First-principles data

When Si on Al's site next to a vacancy of N in wurtzite AlN [P63mc] (charge -1, spin 1/2, about Cs symmetry, nucleus: Al with 3 N at 1.93 to 1.95 Å, 2.71 Å from the atom with the most spin, mean of 2 alike) is calculated with DD-PBE0 on HSE06 geometries (remark: the isotropic part lacks core polarization), the ²⁷Al Fermi contact coupling A_iso is 313 MHz and the axial part b of the aluminum-27 hyperfine interaction (A∥ = A_iso + 2b) is 18.7 MHz.